Calculated properties

TASK predicts that V_Si near SiO2/4H-SiC on the polar (0001) and (000-1) faces (0.7 Å into the 4H-SiC from interface 1, the Si face, (0001), of 4H-SiC against SiO2, at a site bonded to 3 C + 1 O) (remark: one site in one model; a metastable level in HSE06; the defect moves or rebonds away from this site; includes a wider rearrangement of the stack; not converged with the cell's size; the same calculation in HSE06 missed its lab check) has a defect level (+1/-2) above EV of 4H-SiC of 1.68 eV.
DFT-HSE06 gives a dangling bond of C3≡Si• type near the Al2O3/4H-SiC(0001) interface (0.9 Å into the 4H-SiC from interface 1, the Si face, (0001), of 4H-SiC against Al2O3) (remark: one site in one model; this method failed its lab check) a defect level (+1/0) above EV of 4H-SiC of 1.65 eV and a defect level (0/-1) above EV of 4H-SiC of 2.55 eV.